First-principles data

According to DFT-PBEsol, an As substitutional on Se (AsSe) in monoclinic CaY₂Te₂Se₂ in P2/m (1 in 8) has an a of 7.107 Å, a unit-cell edge length b of 4.275 Å, a unit-cell edge length c of 7.235 Å, an average nearest-neighbor distance at the 4-coordinate dopant site of 2.849 Å and a volume change per atom of 0.273 %.
At the DFT-PBE level, a neutral vacancy on the Ge sublattice (VGe) (next to 3 Ge and 1 Sn) in hexagonal tin germanide (SnGe₃) in P6₃mc (32-atom cell) shows an electronic DOS in a window of about ±0.4 eV centered on the Fermi energy of 0.160 states/eV per atom.
At the DFT (LDA) level, ZrTiGe2Si2 in F222 (remark: doubtful: it includes the strain energy of another functional's geometry) shows a formation energy from the elements of -0.58 eV/atom.
According to DFT (LDA), orthorhombic rubidium potassium aluminum fluoride (RbKAl₂F₈) in Cmmm has a calculated band gap of 6.82 eV.